{"compound": "SiO2 on Si(001) under 1.5% biaxial tension", "system": "Si atom (bonded to 4 Si at 2.36 to 2.37 Å; 8.7 Å into the Si from the interface) in a stack", "method": "HSE", "remark": "one small model of the interface", "Si IAO charge (ground state) [e]": 0.00}
{"compound": "Si(001)/nitrided SiO2/HfO2 stack", "system": "Si atom (bonded to 1 H at 1.48 Å and 3 Si at 2.36 to 2.41 Å; 0.5 Å into the Si from the Si/SiO2 interface at the channel's lower face) in a stack", "method": "HSE", "remark": "one small model of the interface", "Si IAO charge (ground state) [e]": 0.08}
{"compound": "SiO2 on Si0.75Ge0.25(001) strained to Si", "system": "Si atom (bonded to 1 O at 1.68 Å and 3 Si at 2.38 to 2.59 Å; 1.4 Å from the defect's centre; 0.4 Å into the Si0.75Ge0.25 from the interface) at an O vacancy (charge 0; 0.7 Å into the amorphous SiO2 from the interface) in a stack", "method": "HSE", "remark": "one small model of the interface; the alloy is an ordered stand-in", "Si IAO charge (ground state) [e]": 0.52}